Cu2CdSiSe3Te (Cm); PET-OMat-S (machine-learned potential); lowest optical-branch frequency at the BZ center (negative for an imaginary mode): 40.35 cm-1
Cd4SnS4Se (R3m); PET-OMat-S (machine-learned potential); lowest optical-branch frequency at the BZ center (negative for an imaginary mode): 33.99 cm-1
ordered PbS0.75Se0.25 (P21/m); PET-OMat-S (machine-learned potential); lowest optical-branch frequency at the BZ center (negative for an imaginary mode): 14.53 cm-1
SnGeSSe3 (P21/m); rVV10 (remark: doubtful: it relaxed to a cell whose proportions differ from the given one's by over 8%); lowest optical-branch frequency at the BZ center (negative for an imaginary mode): 36.62 cm-1
Cs3H2F (I4/mmm); PBEsol; lowest optical-branch frequency at the BZ center (negative for an imaginary mode): 32.48 cm-1; orientationally averaged electronic relative permittivity εr,∞: 3.036; static refractive index n(0) averaged over directions: 1.742; birefringence (ne − no): -0.020
ordered Mg0.5Zn0.5Hf2 (P4/mmm); MACE-MPA-0 (machine-learned potential); lowest optical-branch frequency at the BZ center (negative for an imaginary mode): 54.59 cm-1
Cd2HgS2Te (Imm2); PET-MAD-S 1.6 (machine-learned potential); lowest optical-branch frequency at the BZ center (negative for an imaginary mode): 27.39 cm-1
CaNiCN (P4/nmm); MACE-MPA-0 (machine-learned potential); lowest optical-branch frequency at the BZ center (negative for an imaginary mode): 120.4 cm-1